Crystal; Space group; Functional; Density of states at the Fermi level with spin-orbit coupling [per eV per atom]
Pt2Pd5Mn2; P-1, no. 2; r2SCAN meta-GGA; 0.82
Sn4AlAu3Ba2; P-4m2, no. 115; r2SCAN meta-GGA; 0.35